Calculated properties

Formula, Space group, Functional, Result
GaNa3B4O9, "P21/m, #11", r2SCAN, mean electron mass 0.60 electron masses
Ba2B2O5, "P-1, #2", r2SCAN, mean Bader charge (Ba) 1.64 e; mean Bader charge (B) 2.40 e; mean Bader charge (O) -1.61 e
BiAgCaTe3, "P21/m, #11", r2SCAN+SOC, r2SCAN gap with the coupling 0.33 eV
MgY2LaO, "P4/mmm, #123", r2SCAN, bulk modulus 65 GPa
Al2Fe2LaB, "P4/mmm, #123", r2SCAN, "electrons per atom (filled shells, Al 3p) 2.2; band centre from the Fermi level (filled shells, Al 3p) -2.80 eV; electrons per atom (filled shells, B 2p) 2.6; band centre from the Fermi level (filled shells, B 2p) -3.22 eV"
BiHgSrK, "F-43m, #216", r2SCAN+rVV10, energy above hull 0.0 meV/atom; cohesive energy 2.25 eV/atom; density 6.65 g/cm³; formation energy with spin-orbit coupling -0.702 eV/atom
NpTlK2S4, "P2/m, #10", r2SCAN+rVV10, "electrons per atom (filled shells, K 3p) 6.0; band centre from the valence band top (filled shells, K 3p) -13.54 eV; electrons per atom (filled shells, Tl 6s) 1.8; band centre from the valence band top (filled shells, Tl 6s) -3.91 eV; electrons per atom (filled shells, Tl 6p) 1.1; electrons per atom (filled shells, Np 6d) 2.4"
TcKRbF6, "P-31c, #163", r2SCAN, hole mass (in the ab plane) 40 m_e; hole mass (along c) 18 m_e